We ran DFT-PBEsol on YBaCuFeO5 (P4mm, No. 99) and found that its N(E) within ~0.2 eV of EF is 0.249 states/eV per atom, its spin polarization near EF is -10.70 % and its largest atomic spin magnetic moment is 3.464 Bohr magnetons.
When TaRuSi (Ima2, No. 46) is calculated with DFT-PBEsol, the N(E) within ~0.4 eV of EF is 0.683 states/eV per atom.